| Compound | Space group | Theory | Bulk modulus [GPa] |
|---|---|---|---|
| Nb2NiAl8 | P4/mmm | HSE06 hybrid DFT | 130 |
| ordered Cs0.5Rb1.5KAs | P3m1 | PET-OMAD-S (machine-learned potential) | 13 |
| Sc5SbAs4 | Immm | DFT (PBEsol) | 87 |
| ScZr2ZnN | P4/mmm | DFT-LDA | 149 |
| Sr2TlInBr6 | R3 | MACE-MPA-0 (machine-learned potential) | 16 |
| Rb2AuH5 | I4mm | PBEsol+D3 | 16 |
| Au6Ag | P4/mmm | DFT (PBEsol) | 146 |
| ZrTi2N3 | R32 | MACE-MPA-0 (machine-learned potential) | 252 |
| ZnC4H4Se2S2 | C2 | PET-MAD-S 1.6 (machine-learned potential) | 17 |
| Nb3MoRu2 | P4/mmm | MACE-MPA-0 (machine-learned potential) | 227 |
| Sc2InN3 | P21/m | DFT (PBEsol) | 201 |
| ordered Cd0.25Zn0.75S0.75Se0.25 | R3m | DFT (PBEsol) | 69 |